Calculated properties

DFT-PBE predicts that NaIrPtB2 (space group Fdd2) has a mean atomic volume of 14.6 Å³/atom.